Compound & Space group & Method & Shear modulus [GPa] & Young's modulus [GPa] & Poisson ratio & Density [g/cm³] & Hydrostatic bulk modulus [GPa] & Universal anisotropy index & expt. \\
\hline
orthorhombic ordered Cu3Ga0.5Al0.5 & Pmm2, orthorhombic & DFT (r2SCAN) & 50.3 & 136 & 0.35 & 8.21 & 151 & 0.63 & - \\
triclinic AgO14P4Ru2 & P-1, triclinic & DFT (r2SCAN) & 34.5 & 89.8 & 0.30 & 4.23 & 61.1 & 4.2 & - \\
tetragonal Fe2GaInRh2Ti2 & P-4m2, tetragonal & DFT (r2SCAN) & 64.8 & 171 & 0.32 & 8.58 & 159 & 1.1 & - \\
C15 HfMo2 & - & DFT (r2SCAN) & 71.1 & 191 & 0.34 & 11.4 & 205 & 0.06 & HfMo2 (phase not stated): density 11.5 g/cm³ (approximate) \\